compound & theory & remark & result \\
\hline
amorphous Mo71Si24N5 & DFT-r2SCAN & a learned potential made the glass & density 8.504 g/cm^3; average coordination number 12.0; avg. bond length 2.783 Å; formation energy per atom -0.0438 eV per atom \\
amorphous Ge29Si21In8Te42 & r2SCAN+rVV10 & a learned potential made the glass & density 5.021 g/cm^3; elastic modulus (E) 35.3 GPa; average coordination number 3.18; avg. bond length 2.613 Å; formation energy per atom 0.0230 eV per atom \\
amorphous Ni50W32B18 & DFT-r2SCAN & a learned potential made the glass & density 13.05 g/cm^3; average coordination number 11.9; avg. bond length 2.519 Å; formation energy per atom 0.0498 eV per atom \\
amorphous 90.7ZrO2–9.3La2O3 (mol%) & r2SCAN+rVV10 & a learned potential made the glass & density 5.643 g/cm^3; elastic modulus (E) 114 GPa; ⟨CN_cation⟩ 6.57; avg. bond length 2.201 Å; formation energy per atom -3.69 eV per atom \\
amorphous Si0.91Al0.09O0.602N0.902 & r2SCAN+rVV10 & a learned potential made the glass & density 2.902 g/cm^3; elastic modulus (E) 195 GPa; ⟨CN_cation⟩ 4.01; avg. bond length 1.718 Å; formation energy per atom -1.74 eV per atom \\
amorphous Ge43As22Sb5Se30 & r2SCAN+rVV10 & a learned potential made the glass & density 4.961 g/cm^3; elastic modulus (E) 39.4 GPa; average coordination number 3.18; avg. bond length 2.491 Å; formation energy per atom -0.0192 eV per atom \\
amorphous Si95Ti5 oxide & a learned potential & - & density 2.198 g/cm^3; atomic number density ρ0 65.00 atoms/nm³; ⟨CN_cation⟩ 4.007 \\
amorphous 85.7HfO2–11.4Ta2O5–2.9La2O3 (mol%) & r2SCAN+rVV10 & a learned potential made the glass & density 9.002 g/cm^3; elastic modulus (E) 135 GPa; ⟨CN_cation⟩ 6.41; avg. bond length 2.111 Å; formation energy per atom -3.58 eV per atom \\
amorphous Si0.88B0.12O1.293N0.431 & r2SCAN+rVV10 & a learned potential made the glass & density 2.430 g/cm^3; elastic modulus (E) 101 GPa; ⟨CN_cation⟩ 3.86; avg. bond length 1.638 Å; formation energy per atom -2.34 eV per atom \\
amorphous Pb50Bi15Ba10Te25 oxide & r2SCAN+rVV10 & a learned potential made the glass & density 7.187 g/cm^3; elastic modulus (E) 29.7 GPa; ⟨CN_cation⟩ 4.37; avg. bond length 2.318 Å; formation energy per atom -1.39 eV per atom \\
amorphous B40Mo38W12Co10 & DFT-r2SCAN & a learned potential made the glass & density 10.07 g/cm^3; average coordination number 11.3; avg. bond length 2.518 Å; formation energy per atom -0.0714 eV per atom \\
amorphous Si57Y30Al13 oxide & r2SCAN+rVV10 & a learned potential made the glass & density 3.404 g/cm^3; elastic modulus (E) 91.8 GPa; ⟨CN_cation⟩ 4.82; avg. bond length 1.936 Å; formation energy per atom -3.26 eV per atom \\